Computed values

[TASK] As8 Se3 Si6 (P31m): theoretical smallest vertical gap minus fundamental gap at the TASK level = 0.10 eV
[r2SCAN+rVV10] MgVS2 (R-3m): density = 3.47 g cm⁻³, formation energy with respect to competing phases = 65 meV per atom, cohesive energy = 4.68 eV per atom
[r2SCAN] Al1 Be4 Pt1 (P-6m2): total magnetic moment per atom = 0.00 μB per atom
[Boltzmann equation in r2SCAN+rVV10] Mg3 S4 V1 (Pm-3m), temperature: 300 (remark: without scattering by spins): average κ_lat (r2SCAN+vdW, 300 K) = 22.1 W m-1 K-1, lowest directional κL at 300 K (r2SCAN, phonon BTE) = 22.06 W m-1 K-1, r2SCAN Boltzmann-transport lattice thermal conductivity anisotropy (highest/lowest direction) at 300 K = 1.00
[r2SCAN+rVV10] As1 S3 Sc1 (Pnma): average sound velocity vm = 2.76 km/s, maximum sound velocity over all directions = 5.78 km/s, slowest speed of sound in any crystal direction = 1.95 km/s, Zac (polycrystalline) = 12.5 MRayl, κ_min (Cahill, 300 K) = 0.61 W m-1 K-1
[r2SCAN+U+rVV10] Cr1 Ni6 O8 (Immm): average volume per atom = 9.4 Å^3/atom
[r2SCAN] B2 N2 Ti3(10-17) slab (R-3m): electron work function = 3.52 eV
[r2SCAN+U] Na2TiMoO6 (R3): formation energy = -2.45 eV per atom